BaLi4GeSi2 in P4/mmm
functional: SevenNet-0 (machine-learned potential)
remark: doubtful: it relaxed to a cell whose proportions differ from the given one's by over 8%
lowest zone-center optical phonon frequency (negative if imaginary): 68.76 cm^-1

intermetallic BaZrIrAl in F-43m, No. 216
functional: MACE-MPA-0 (machine-learned potential)
lowest zone-center optical phonon frequency (negative if imaginary): 79.68 cm^-1

intermetallic TaCu3 in P63/mmc, No. 194
functional: GGA-PBEsol
lowest zone-center optical phonon frequency (negative if imaginary): -28.32 cm^-1

ordered ScSe0.25S0.75 in Cmmm, No. 65
functional: PET-OMAD-S (machine-learned potential)
lowest zone-center optical phonon frequency (negative if imaginary): 107.6 cm^-1

intermetallic Ru2Co5Ni in I4/mmm, No. 139
functional: DFT-LDA
lowest zone-center optical phonon frequency (negative if imaginary): 105.1 cm^-1

UNi2 in Cmcm
functional: SevenNet-0 (machine-learned potential)
lowest zone-center optical phonon frequency (negative if imaginary): 50.81 cm^-1

CHf6Sb in R-3, No. 148
functional: MACE-MPA-0 (machine-learned potential)
lowest zone-center optical phonon frequency (negative if imaginary): 49.89 cm^-1

half-Heusler PbPdZr
functional: EAM (force field)
lowest zone-center optical phonon frequency (negative if imaginary): 114.1 cm^-1

Sc4ZrFe5 in P4/mmm
functional: GGA-PBEsol
lowest zone-center optical phonon frequency (negative if imaginary): 54.75 cm^-1

Cu3O12Si4Sr in Im-3, No. 204
functional: MACE-MPA-0 (machine-learned potential)
lowest zone-center optical phonon frequency (negative if imaginary): 151.2 cm^-1

CaO6PRaSc in F-43m, No. 216
functional: GGA-PBEsol
lowest zone-center optical phonon frequency (negative if imaginary): 76.24 cm^-1
⟨ε∞⟩: 4.671
mean long-wavelength refractive index: 2.161
optical birefringence (extraordinary minus ordinary): 0.000

C24H18N6 in P-1, No. 2
functional: r2SCAN+D3(BJ)
lowest zone-center optical phonon frequency (negative if imaginary): 35.79 cm^-1

intermetallic CdRuGa in Cmcm, No. 63
functional: PET-OMat-S (machine-learned potential)
lowest zone-center optical phonon frequency (negative if imaginary): 32.69 cm^-1

intermetallic TaW5Ti in Fmm2, No. 42
functional: GGA-PBEsol
lowest zone-center optical phonon frequency (negative if imaginary): 50.70 cm^-1

aluminum tin oxide Al2Sn2O7 in C2/c, No. 15
functional: SevenNet-l3i5 (machine-learned potential)
lowest zone-center optical phonon frequency (negative if imaginary): 82.32 cm^-1

Al3As2P in I-4m2, No. 119, constrained to the Ga3PAs2 lattice
functional: GGA-PBEsol
lowest zone-center optical phonon frequency (negative if imaginary): 86.53 cm^-1

PtCuGaIn in F-43m
functional: HSE06 hybrid DFT
lowest zone-center optical phonon frequency (negative if imaginary): 76.40 cm^-1

ZrN2O6F2 in P-3m1
functional: SevenNet-0+D3(BJ) (machine-learned potential)
lowest zone-center optical phonon frequency (negative if imaginary): -94.91 cm^-1

magnesium chromium vanadium telluride MgCr3VTe8 in R3m, No. 160
functional: PET-OMat-S (machine-learned potential)
lowest zone-center optical phonon frequency (negative if imaginary): 54.37 cm^-1

InSb5Te9 in P3m1, No. 156
functional: PET-OMAD-S+D3(BJ) (machine-learned potential)
lowest zone-center optical phonon frequency (negative if imaginary): 22.24 cm^-1

ordered Cd0.5Hg0.5S0.5Se0.5 in R3m, No. 160
functional: Stillinger-Weber (force field)
lowest zone-center optical phonon frequency (negative if imaginary): 41.28 cm^-1

In2Si2S5O in Cm
functional: GGA-PBEsol
lowest zone-center optical phonon frequency (negative if imaginary): 42.65 cm^-1

intermetallic Co2NiPt3 in P3m1, No. 156
functional: EAM (force field)
lowest zone-center optical phonon frequency (negative if imaginary): 42.56 cm^-1

Cd3HgSSe3 in P3m1
functional: GGA-PBEsol
lowest zone-center optical phonon frequency (negative if imaginary): 22.05 cm^-1

intermetallic CdPtSn in F-43m, No. 216
functional: HSE06 hybrid DFT
lowest zone-center optical phonon frequency (negative if imaginary): 133.8 cm^-1

intermetallic MgLaPtIn3 in Pmma, No. 51
functional: MACE-MPA-0 (machine-learned potential)
lowest zone-center optical phonon frequency (negative if imaginary): 54.14 cm^-1

intermetallic Mg4In4Sn in Cm, No. 8
functional: PET-OMAD-S (machine-learned potential)
lowest zone-center optical phonon frequency (negative if imaginary): 35.07 cm^-1

CS2 in P42/mnm, No. 136, under 4 GPa
functional: r2SCAN+D3(BJ)
lowest zone-center optical phonon frequency (negative if imaginary): 91.93 cm^-1

Ba2Ir2Al7Cd in P2/m
functional: GGA-PBEsol
lowest zone-center optical phonon frequency (negative if imaginary): 57.36 cm^-1

intermetallic Ru2MoNiAl4 in P4mm, No. 99
functional: GGA-PBEsol
lowest zone-center optical phonon frequency (negative if imaginary): 103.9 cm^-1

BiFTe in P3m1, No. 156
functional: rev-vdW-DF2
lowest zone-center optical phonon frequency (negative if imaginary): 82.71 cm^-1
optical absorption threshold at 10 per micron: 1.866 eV
power reflection coefficient at 589 nm: 44.61 %
RI at 589 nm: 4.684
extinction coefficient k at 589 nm: 1.232
RI at 193 nm: 1.043

H2HgF4 in C2/m
functional: r2SCAN+D3(BJ)
lowest zone-center optical phonon frequency (negative if imaginary): 99.38 cm^-1